DFT results

Task: estimate the r2SCAN+rVV10 result for orthorhombic RbCu<sub>3</sub>Br<sub>4</sub> (I222) (remark: without LO-TO splitting).
Answer: highest Γ-point phonon frequency 291 1/cm

Q: What does r2SCAN+D4 give for montroydite (HgO) (Pnma) (remark: without LO-TO splitting)?
A: The highest Γ-point phonon frequency is 594 1/cm.

Task: estimate the DFT-r2SCAN result for tetragonal Li<sub>2</sub>CdTiO<sub>4</sub> (I-42m) (remark: without LO-TO splitting).
Answer: highest Γ-point phonon frequency 737 1/cm

Q: What does DFT-r2SCAN give for monoclinic KBeAs (C2/m) (remark: without LO-TO splitting)?
A: The highest Γ-point phonon frequency is 649 1/cm.